Computed values

Compound, Case, Functional, Remark, Nuclear quadrupole coupling constant C_Q of ¹⁷O [MHz], Electric-field-gradient (EFG) asymmetry η
amorphous InGaZnO4 cooled from the melt at 3 K/ps, "O atom (bonded to 1 Ga and 3 Zn; 3.21 Å from the defect) at an O vacancy (charge 0; the missing O was bonded to 2 In, 1 Ga and 1 Zn; nearest metals Ga at 1.5 Å, Zn at 1.8 Å, In at 2.0 Å, In at 2.5 Å and Zn at 3.3 Å)", r²SCAN, such values missed their lab check; a learned potential made the glass, 2.70, 0.47